First-principles data

crystal	space group	case	theory	remark	result
Ag4SiGeS6	Cm	-	LMBJ	-	hole mass (harmonic mean over directions) 1.159 m_e
Mg2Cd3Se3Te2	R3m	-	r2SCAN+rVV10	-	hole mass (harmonic mean over directions) 0.345 m_e
Cd4ZnSe5	R3m	-	optPBE-vdW	-	hole mass (harmonic mean over directions) 0.160 m_e
triclinic In4K4AsP3	No. 1	-	BEEF-vdW	-	hole mass (harmonic mean over directions) 0.912 m_e
orthorhombic AlGa3Sc2N6	No. 65	-	TM	-	hole mass (harmonic mean over directions) 0.372 m_e
rhombohedral SnMnTl2Br6	No. 148	-	DFT-PBEsol	-	hole mass (harmonic mean over directions) 0.442 m_e; largest spin moment on one atom 4.319 μB; magnetocrystalline anisotropy (positive for an easy axis) -0.007 meV/atom; magnetocrystalline anisotropy per volume (positive for an easy axis) -0.033 MJ/m³; orbital moment of the most magnetic element 0.015 μB
orthorhombic ZnMgSe2	No. 26	-	DFT (r2SCAN)	-	hole mass (harmonic mean over directions) 0.457 m_e
rhombohedral CdAt2	No. 166	-	DFT (LDA)	-	hole mass (harmonic mean over directions) 0.705 m_e; shear modulus (Hill average) 9.22 GPa; Young's modulus (Hill average) 23.94 GPa; elastic constant C11 44.91 GPa; elastic constant C12 17.00 GPa
monoclinic Br2ICl	No. 12	-	mTASK	-	hole mass (harmonic mean over directions) 1.411 m_e
trigonal LiRbGeF6	No. 149	-	DFT (LDA)	doubtful	hole mass (harmonic mean over directions) 6.512 m_e
orthorhombic AuAgCs2Br2Cl4	No. 69	-	DFT-PBEsol	-	hole mass (harmonic mean over directions) 0.250 m_e; energy of mixing from Cs2AgAuCl6 and Cs2AgAuBr6 in the I4/mmm structure 0.707 meV/atom
orthorhombic SnLiBr3	No. 36	2D sheet, thickness 1 layer	vdW-DF2	-	hole mass (harmonic mean over directions) 1.233 m_e